Computed values

| Compound | Space group | Case | Functional | Remark | Result |
|---|---|---|---|---|---|
| vanadium digermanide | I4/mmm, no. 139 | neutral oxygen in an interstitial position, 27-atom cell | PBEsol | - | mean density of states in a window of roughly ±0.4 eV centred on EF 0.475 states/eV per atom |
| Zr2ZnIn intermetallic | P4/mmm, no. 123 | - | HSE06 | - | mean density of states in a window of roughly ±0.4 eV centred on EF 0.686 states/eV per atom |
| Pd3ZrGe3Si | Pm, no. 6 | neutral zirconium vacancy, 32-atom cell | optB88-vdW | - | mean density of states in a window of roughly ±0.4 eV centred on EF 0.482 states/eV per atom |
| TiRh5As | P4/mmm | - | vdW-DF3-opt2 | - | mean density of states in a window of roughly ±0.4 eV centred on EF 0.821 states/eV per atom |
| PuPt2 | Fd-3m | - | PBEsol+SOC | - | mean density of states in a window of roughly ±0.4 eV centred on EF 1.917 states/eV per atom; highest spin moment of any atom 4.702 μ_B; max. abs. orbital moment on a single atom 2.622 μ_B |
| Ni5Al intermetallic | Cmmm, no. 65 | - | HSE06 | doubtful: the cells may be in different spin or electronic states, so their differences needn't come from the stated change | mean density of states in a window of roughly ±0.4 eV centred on EF 0.280 states/eV per atom; electron spin polarization in an energy window around EF -17.93 %; highest spin moment of any atom 0.814 μ_B |
| Ti2RhC (titanium rhodium carbide) | R-3m, no. 166 | - | r2SCAN | - | mean density of states in a window of roughly ±0.4 eV centred on EF 0.627 states/eV per atom |
| IrCu2Al3 intermetallic | P4/mmm, no. 123 | neutral copper vacancy, 24-atom cell | BLYP | - | mean density of states in a window of roughly ±0.4 eV centred on EF 0.315 states/eV per atom |
| Co2CuSi2 | P4/mbm | Ga substituting for Si, 1 in 12 | vdW-DF3-opt1 | - | mean density of states in a window of roughly ±0.4 eV centred on EF 0.354 states/eV per atom |
| D019 Fe3Ge | - | cobalt at the germanium position, 1 in 6 | PBEsol | - | mean density of states in a window of roughly ±0.4 eV centred on EF 1.115 states/eV per atom; electron spin polarization in an energy window around EF 1.32 %; highest spin moment of any atom 2.059 μ_B |
| Ba3Pb5 | Cmcm | Ga substituting for Pb (11-fold site), 1 in 20 | LDA | - | mean density of states in a window of roughly ±0.4 eV centred on EF 0.487 states/eV per atom |
| TiMnCoGa intermetallic | F-43m, no. 216 | - | vdW-DF2 | - | mean density of states in a window of roughly ±0.4 eV centred on EF 1.080 states/eV per atom; electron spin polarization in an energy window around EF -59.38 %; highest spin moment of any atom 0.981 μ_B |
| BaAu2Ga2 intermetallic | P4/nmm, no. 129 | neutral barium vacancy, 40-atom cell | OFR2 | - | mean density of states in a window of roughly ±0.4 eV centred on EF 0.529 states/eV per atom |
| YCuSi (yttrium copper silicide) | Pmmm, no. 47 | - | LDA | - | mean density of states in a window of roughly ±0.4 eV centred on EF 0.475 states/eV per atom |
| ZrTi2N3 (zirconium titanium nitride) | I4/mmm, no. 139 | - | PBEsol | - | mean density of states in a window of roughly ±0.4 eV centred on EF 0.393 states/eV per atom |
| In2NAs | Pmc21, no. 26 | neutral indium vacancy (site 2 of 2), 32-atom cell | HSE06 | - | mean density of states in a window of roughly ±0.4 eV centred on EF 0.182 states/eV per atom |
| VMo3S3Te5 | P1, no. 1 | tungsten at the molybdenum position (site 1 of 3), 1 in 6 | mBEEF | - | mean density of states in a window of roughly ±0.4 eV centred on EF 0.306 states/eV per atom |
| Zr3Pd2In intermetallic | P4/mmm, no. 123 | - | r2SCAN+SOC | - | mean density of states in a window of roughly ±0.4 eV centred on EF 0.860 states/eV per atom |
| Zr5TiN6 (zirconium titanium nitride) | P-3m1, no. 164 | neutral nitrogen vacancy (site 1 of 3), 36-atom cell | HSEsol | - | mean density of states in a window of roughly ±0.4 eV centred on EF 0.306 states/eV per atom |
| Mn5Si3-type Y5Si3 | - | lead at the silicon position, 1 in 12 | HSE06 | - | mean density of states in a window of roughly ±0.4 eV centred on EF 0.435 states/eV per atom |
| ordered Hf0.75Ti0.25N | C2/m, no. 12 | boron at the nitrogen position (site 1 of 5), 1 in 24 | BEEF-vdW | - | mean density of states in a window of roughly ±0.4 eV centred on EF 0.354 states/eV per atom |
| D019 InTi3 | - | copper at the indium position, 16.7% Cu | r2SCAN+SOC | - | mean density of states in a window of roughly ±0.4 eV centred on EF 1.218 states/eV per atom |
| ordered Ta0.5Nb0.5Ru2Co | P4/mmm, no. 123 | neutral cobalt-on-ruthenium antisite, 32-atom cell | r2SCAN+rVV10 | - | mean density of states in a window of roughly ±0.4 eV centred on EF 1.013 states/eV per atom |
| MgLa3In12 intermetallic | P4/mmm, no. 123 | hafnium at the lanthanum position (site 1 of 2), 1 in 6 | HSE06 | - | mean density of states in a window of roughly ±0.4 eV centred on EF 0.392 states/eV per atom |
| CaTi2O4 (calcium titanium oxide) | Cmcm, no. 63 | - | r2SCAN | - | mean density of states in a window of roughly ±0.4 eV centred on EF 0.416 states/eV per atom |
| Zr3O (zirconium oxide) | R-3c, no. 167 | - | rSCAN | - | mean density of states in a window of roughly ±0.4 eV centred on EF 0.530 states/eV per atom |
| VMo4Si10 (vanadium molybdenum silicide) | I4/mmm, no. 139 | - | MS-PBEl | - | mean density of states in a window of roughly ±0.4 eV centred on EF 0.201 states/eV per atom |
| Hf2Cr3Ir | P63/mmc | neutral Hf vacancy, 36-atom cell | HISS | - | mean density of states in a window of roughly ±0.4 eV centred on EF 0.553 states/eV per atom |
| rock-salt indium(II) telluride | - | arsenic at the indium position, 1 in 27 | HSE06 | - | mean density of states in a window of roughly ±0.4 eV centred on EF 0.393 states/eV per atom |
| Ti3AlC | R-3m | - | MN15-L | - | mean density of states in a window of roughly ±0.4 eV centred on EF 0.573 states/eV per atom |
| YbAgSe2 | P212121 | - | HSE03 | - | mean density of states in a window of roughly ±0.4 eV centred on EF 0.757 states/eV per atom |
| YSc2Pd4Zn intermetallic | R-3m, no. 166 | lanthanum at the yttrium position, 1 in 4 | BEEF-vdW | - | mean density of states in a window of roughly ±0.4 eV centred on EF 0.645 states/eV per atom |